Calculated properties

Task: estimate the r2SCAN meta-GGA result for triclinic ScZr7Ru in P1 (spin-paired calculation).
Answer: formation enthalpy -0.14 eV per atom

Q: What does HSE06 hybrid DFT give for Rb2CdGeTe4 in I-42m (temperature: 300)?
A: The phonon thermal conductivity in the direction of highest conductivity at 300 K from HSE06 Boltzmann transport calculations is 1.15 W/m·K, the direction-averaged LTC in the isotopically pure limit at 300 K (phonon BTE at the HSE06 level) is 0.66 W/m·K, the proportion of heat-carrying phonon scattering due to 4-phonon interactions at 300 K (Peierls-Boltzmann equation, HSE06 hybrid functional) is 15.9 %, the κ-weighted median phonon MFP (HSE06, BTE, 300 K) is 8.7 nm, the BTE-calculated a-axis lattice thermal conductivity κ_L at T = 300 K at the HSE06 level is 0.40 W/m·K and the b-axis lattice thermal conductivity at 300 K (HSE06, phonon BTE) is 0.40 W/m·K.

Task: estimate the r²SCAN+rVV10 result for trigonal Li2HfAs2 in P-3m1.
Answer: magnetization M 0.00 μ_B/atom

Task: estimate the r²SCAN+rVV10 result for RbKHgGe in Ama2.
Answer: formation enthalpy -0.24 eV per atom

Task: estimate the r2SCAN meta-GGA result for monoclinic Tl2Ti2O7 in C2/m.
Answer: incompressibility 119 GPa

Task: estimate the r2SCAN meta-GGA result for monoclinic MnGa2Sn in P2_1/c.
Answer: maximum atomic magnetic moment μ_max 2.45 μB, volume magnetization μ_0M 0.00 T, absolute DOS spin polarization at E_F 0.00 % and energy of the lowest non-ferromagnetic order relative to the ferromagnetic state -163 meV per magnetic atom

Task: estimate the Boltzmann equation in r²SCAN result for orthorhombic BeGeP2 in Pmma.
Answer: proportion of κ_L due to wave-like phonon tunnelling at 300 K (Boltzmann equation, r2SCAN) 0.12 % and average phonon broadening relative to mode frequency at 300 K from the BTE with the r2SCAN functional 0.33 %

Task: estimate the Boltzmann equation in PET-MAD, on a structure that the potential relaxed and DFT didn't result for monoclinic FeRuP8 in C2 (temperature: 300).
Answer: isotropic average of the lattice thermal conductivity κ_l at 300 K from MLP-based BTE calculations 30.80 W/m·K, highest principal lattice thermal conductivity at 300 K from the Peierls–Boltzmann equation with a machine-learned force field 36.24 W/m·K, smallest principal value of the MLIP-based BTE lattice thermal conductivity tensor at 300 K 26.35 W/m·K, anisotropy factor κ_lat(max)/κ_lat(min) at T = 300 K from the BTE with MLIP force constants 1.38, orientation-averaged phonon thermal conductivity at 300 K excluding phonon-isotope scattering (BTE with MLIP force constants) 31.71 W/m·K and average fractional linewidth Γ/ω at T = 300 K from the phonon BTE with an ML potential 0.39 %